Simulation summary

We ran DFT (PBEsol) on a (112̄0) slab of ordered Hf₀.₅Zr₀.₅ in P6̄m2 (9.7 Å film) (remark: doubtful: it includes the strain energy of another functional's geometry) and found that its surface energy is 1.9 J m-2.
We ran PBEsol+D3(BJ) on the (110) surface of rock-salt ZnO in Fm-3m (6.0 Å film) (remark: doubtful: it includes the strain energy of another functional's geometry) and found that its surface energy is 2.3 J m-2.
When a (311) slab of antifluorite dimagnesium germanide in Fm3̄m (9.6 Å film) is calculated with LAK (remark: doubtful: it includes the strain energy of another functional's geometry), the surface energy is 1.2 J m-2.
When the (100) surface of PtPdSi in I-4m2 (6.0 Å film) is calculated with DFT (PBEsol), the surface energy is 1.5 J m-2.
We ran PET-OMat-S (machine-learned potential) on a (112̄0) slab of CoNiO₂ in R3̄m (5.6 Å film) and found that its surface energy is 0.9 J m-2.
When a (100) slab of NbTi₃N₄ in I4/mmm (4.3 Å film) is calculated with DFT (PBE), the surface energy is 1.2 J m-2.
We ran DFT (PBE) on a (111) slab of antifluorite dilithium selenide (17.2 Å film) (remark: doubtful: it includes the strain energy of another functional's geometry) and found that its surface energy is 0.3 J m-2.
We ran SevenNet-l3i5 (machine-learned potential) on a (112̄0) slab of ordered In₀.₅Ga₀.₅As₀.₅Sb₀.₅ in P3m1 (8.7 Å film) and found that its surface energy is 0.4 J m-2.
When a (110) slab of AgZn₂Sr in P4/mmm (7.3 Å film) is calculated with PBE+D3 (remark: doubtful: it includes the strain energy of another functional's geometry), the surface energy is 0.8 J m-2.
We ran LAK on the (110) surface of HfSiTe4 in Cmc21 (3.8 Å film) (remark: doubtful: it includes the strain energy of another functional's geometry) and found that its surface energy is 0.3 J m-2.
We ran PBEsol+D3(BJ) on the (110) surface of SrCaPCl in P4/mmm (12.1 Å film) (remark: doubtful: it includes the strain energy of another functional's geometry) and found that its surface energy is 0.6 J m-2.
We ran r2SCAN meta-GGA on a (010) slab of stannic oxide in Pbca (4.8 Å film) (remark: doubtful: it includes the strain energy of another functional's geometry) and found that its surface energy is 1.3 J m-2.